First-principles data

1. rhombohedral Cs₃Li₂O₁₀Y₅ (R3m): r2SCAN meta-GGA formation energy -3.0 eV/atom
2. monoclinic CsCuH₂S₂ (P2₁/c), (111) surface: r²SCAN+rVV10 surface energy 0.2 J/m2
3. monoclinic InLaNi (C2/m): r2SCAN meta-GGA density 7.57 g/cm³, energy above competing phases -36 meV/atom, cohesive energy 4.20 eV/atom, states at Fermi level 0.53 per eV per atom
4. trigonal BIrSr₂ (P3̄m1), (101̄0) surface: r2SCAN meta-GGA surface energy 0.7 J/m2